r2SCAN predicts that ReMoCaKO8 [P2/c, no. 13] has a magnetic moment of 0.00 μB per atom. r2SCAN predicts that Zn2Cd2Ac [I4/mmm, no. 139] has a magnetic moment of 0.00 μB per atom. r2SCAN+D4 predicts that V2Al4O11 [R32, no. 155] has a magnetic moment of 0.00 μB per atom. r2SCAN+rVV10 gives Al2InMg6Bi3Te6 [P31m, no. 157] a magnetic moment of 0.00 μB per atom. r2SCAN+rVV10 predicts that AgKS [Pnma, no. 62] has a magnetic moment of 0.00 μB per atom. r2SCAN predicts that LaRu2Sn2 [P4/nmm] has a magnetic moment of 0.00 μB per atom. r2SCAN predicts that Al4ZnAg [P63/mmc, no. 194] has a magnetic moment of 0.00 μB per atom. r2SCAN+rVV10 gives Sb2O3F3 [R32] a magnetic moment of 0.00 μB per atom.